compound; symmetry; case; theory; remark; formation enthalpy [eV]
SnGe6Se3Te4; Cm, no. 8; neutral Ge_Se (site 1 of 3), 56-atom host supercell, chemical potentials taken from the elemental phases; r²SCAN; -; 1.7
ordered Ge0.875Si0.125; Pm, no. 6; neutral V_Ge (site 4 of 7), supercell size: 32 atoms, chemical potential limit: Si-rich; HSE; doubtful: it includes the strain energy of another functional's geometry; 3.2